## isolated neutral Li–Be diatomic system, spin-polarized (unrestricted), lowest state found
scalar-relativistic r2SCAN results
expectation value of S² (0.05 Å apart): 3.76
expectation value of S² (0.07 Å apart): 3.76
expectation value of S² (0.1 Å apart): 3.76
expectation value of S² (0.125 Å apart): 0.76
expectation value of S² (0.15 Å apart): 0.76
expectation value of S² (0.2 Å apart): 0.76

## clean (110)-oriented InP surface, surface In atom (bonded to 3 P, and to Cl of the adsorbate; 0.3 Å below the adsorbate-free surface's top heavy atom) beside the adsorbed product of the step MoO2Cl2 → MoO2Cl* + Cl*, areal coverage of 0.68 per square nanometer
PBEsol ΔSCF on r2SCAN+rVV10 geometries results
remark: its lab check passed, but had no case like this; the product may have lower forms
core-level In 3d5/2 binding-energy shift (relative to the substrate's own line): 0.15 eV